Computed values

Calculations on AuAgMg₂ (#123) with DFT-r2SCAN yield a width of hyperbolic range of 0.00 eV and a mean interband ε2 from 800 to 2500 nm of 27.
With DFT-r2SCAN, we obtain for ScMn2Pt9 (P4/mmm) a sizes of spin moments (with spin-orbit coupling, Mn) of 4.06 μB and a net spin moment (with spin-orbit coupling) of 8.80 μB per formula unit.
Calculations on Pd7Ge2Te (I4/mmm) with DFT-r2SCAN yield a plasma frequency of 4.82 eV, a rms Fermi velocity of 6.91 ×10⁵ m/s, a resistivity times mean free path of 15.2 ×10⁻¹⁶ Ω m², a lowest plasma frequency of 3.93 eV, a highest plasma frequency of 5.21 eV and a resistivity times mean free path along best axis of 13.2 ×10⁻¹⁶ Ω m².
With DFT-r2SCAN, we obtain for Al₂Ni₃Ti (#123) a permittivity at 633 nm (ε1) of 3.4 and a permittivity at 633 nm (ε2) of 9.1.
Calculations on Y3NiPt2Sn3 (P-62m) with DFT-r2SCAN yield a formation energy of -1.0 eV per atom.
With DFT-r2SCAN, we obtain for ZrMn2Ni9 (P4/mmm) a unscreened plasma energy of free electrons of 3.70 eV, a least unscreened plasma energy over polarisations of 3.00 eV, a lowest plasmon of 12.42 eV, a sunlight absorbed by an opaque piece of 39 %, a daylight through a 10 nm film of 14 % and a width of hyperbolic range of 0.00 eV.
Calculations on Rb2MnU3O11 (R-3c) with r2SCAN+U yield a nearest neighbours (U–O) of 1.91 Å, a nearest neighbours (Mn–O) of 2.20 Å and a nearest neighbours (Rb–O) of 2.86 Å.
Calculations on NaUBr6 (C2/c) with DFT-HSE06 yield a theoretical least direct gap of 2.98 eV.
With r2SCAN+rVV10, we obtain for Hg₂CsBr₅ (#11) a bulk modulus of 16 GPa.
Calculations on Ti6MoSb2 (P-62m) with DFT-r2SCAN yield a volume of 18 Å³ per atom.
Calculations on Ga₄Au₃Sr₂Si (#115) with DFT-r2SCAN yield an electrons per atom (filled shells, Au 5d) of 9.6, a band centre from the Fermi level (filled shells, Au 5d) of -5.18 eV, an electrons per atom (filled shells, Ga 4s) of 1.4, a band centre from the Fermi level (filled shells, Ga 4s) of -6.40 eV, an electrons per atom (filled shells, Ga 4p) of 2.5 and a band centre from the Fermi level (filled shells, Ga 4p) of -3.18 eV.
Calculations on Ca2Ag4ZnAl3 (P-4m2) with DFT-r2SCAN yield a reflectance (450 nm) of 72 %, a reflectance (550 nm) of 76 %, a reflectance (633 nm) of 79 % and a reflectance (650 nm) of 79 %.